Simulation summary

1. GaAl6Sb4As3 (R3m): PBEsol volume 26 Å³ per atom
2. Ba2In5Al3 (P-4m2), -0.75% biaxial strain in the (001) plane: r2SCAN volume 27 Å³ per atom
3. NbCo3NiAg (R3m), at 6 gigapascals: PET-OMat-S (machine-learned potential) volume 12 Å³ per atom
4. SrAuAs (P-6m2), +1.6% biaxial strain in the (0001) plane: r2SCAN volume 25 Å³ per atom
5. BaZnPb2 (I4/mmm), +0.5% uniaxial strain along [110]: SOGGA11 volume 31 Å³ per atom
6. RuGa2 (Fddd), ε_biax = +0.5% in the (001) plane: PBEsol volume 14 Å³ per atom
7. hcp Ar (P63/mmc): r²SCAN+D4 volume 38 Å³ per atom
8. nickel(II) selenite (NiSeO3) (Pnma): HSE06 (remark: not the ground state) volume 11 Å³ per atom